Calculated properties

r2SCAN+rVV10 shifted to the HSE06 gap gives AuBrCl₂Rb (C2/m) an α_dir(589 nm) of 42 per μm.

r2SCAN+U shifted to the HSE06 gap predicts that BaO₁₂Ti₆ (C2/m) has an α_dir(589 nm) of 15 per μm.

r2SCAN shifted to the HSE06 gap gives O₆Pt₃Zn (Cmmm) an α_dir(589 nm) of 6.6 per μm.

r2SCAN+rVV10 shifted to the HSE06 gap predicts that CsRbRu2S4 (Cm) has an α_dir(589 nm) of 18 per μm.